Calculations on VCo4Zn3 (space group P4/mmm) with r2SCAN yield a total magnetic moment per atom of 0.0 μB/atom. With HSE06, we obtain for BaDy2S4 (space group Pnma) (remark: 4f moments left out) a total magnetic moment per atom of 0.0 μB/atom. With r2SCAN+U, we obtain for Ra2Mn(OH)6 (space group P21/c) a total magnetic moment per atom of 0.0 μB/atom. With HSE06, we obtain for InCl2 (space group Pnna) a total magnetic moment per atom of 0.0 μB/atom. Calculations on SiTe2 (space group I-42d) with HSE06+D3 yield a total magnetic moment per atom of 0.0 μB/atom. With OFR2, we obtain for MnFeSi2 (space group P21) a total magnetic moment per atom of 0.2 μB/atom. Calculations on Y2AuTe (space group Cmcm) with r2SCAN yield a total magnetic moment per atom of 0.0 μB/atom. Calculations on CeOs2Si2 (space group I4/mmm) with r2SCAN yield a total magnetic moment per atom of 0.2 μB/atom. With r2SCAN, we obtain for SrRuO3 (space group Pnma) a total magnetic moment per atom of 0.4 μB/atom. When it is measured, the saturation moment per atom is 0.28 μB (orthorhombic perovskite). With r2SCAN, we obtain for HgTi(AsO4)2 (space group C2/m) a total magnetic moment per atom of 0.0 μB/atom. Calculations on MgScAlO4 (space group R3m) with r2SCAN yield a total magnetic moment per atom of 0.0 μB/atom. With r2SCAN+rVV10, we obtain for ordered CaTe0.5S0.5 (space group R3m) a total magnetic moment per atom of 0.0 μB/atom. Calculations on La6TcCo (space group P21/m) with r2SCAN+rVV10 yield a total magnetic moment per atom of 0.0 μB/atom. Calculations on YZrO3 (space group C2) with r2SCAN yield a total magnetic moment per atom of 0.0 μB/atom. With r2SCAN, we obtain for CsFeSiO4 (space group Pna21) a total magnetic moment per atom of 0.0 μB/atom. With r2SCAN, we obtain for TbScGe (space group I4/mmm) (remark: 4f moments left out) a total magnetic moment per atom of 0.3 μB/atom. Calculations on GeSe2 (space group P-3m1) with optB88-vdW yield a total magnetic moment per atom of 0.0 μB/atom. With PBEsol, we obtain for La7Ni3 (space group P63mc) a total magnetic moment per atom of 0.0 μB/atom. Calculations on Hf11Ga10 (space group I4/mmm) with r2SCAN yield a total magnetic moment per atom of 0.0 μB/atom. With HSE06, we obtain for BaZnCl4 (space group Pnna) a total magnetic moment per atom of 0.0 μB/atom. With r2SCANh, we obtain for luzonite-type In0.25Ga0.75P (space group P-43m) a total magnetic moment per atom of 0.0 μB/atom. With r2SCAN+rVV10, we obtain for SrGeN (space group R-3m) a total magnetic moment per atom of 0.0 μB/atom. With r2SCAN, we obtain for La2Ag5Cd5 (space group Pmmm) a total magnetic moment per atom of 0.0 μB/atom. Calculations on stillwellite-type NdSiBO5 (space group P31) with r2SCAN+rVV10 (remark: 4f moments left out) yield a total magnetic moment per atom of 0.0 μB/atom. Calculations on Bi4O4Se3 (space group Amm2) with rev-vdW-DF2 yield a total magnetic moment per atom of 0.0 μB/atom. With r2SCAN+U, we obtain for Sr2GdCu2TaO8 (space group I4/mcm) a total magnetic moment per atom of 0.0 μB/atom. Calculations on Hf2Co6B (space group Fm-3m) with r2SCAN yield a total magnetic moment per atom of 0.3 μB/atom. Calculations on ordered GeTe0.5S0.5 (space group P21/m) with r2SCAN yield a total magnetic moment per atom of 0.0 μB/atom. With r2SCAN, we obtain for SrNi3Ge2 (space group P63/mmc) a total magnetic moment per atom of 0.0 μB/atom. Calculations on YbH2 (space group Pnma) with r2SCAN yield a total magnetic moment per atom of 0.0 μB/atom. Calculations on polar orthorhombic HfO2 (space group Pca21) with PBE0 yield a total magnetic moment per atom of 0.0 μB/atom. Calculations on BaSr2Y6O12 (space group P-6) with r2SCAN yield a total magnetic moment per atom of 0.0 μB/atom.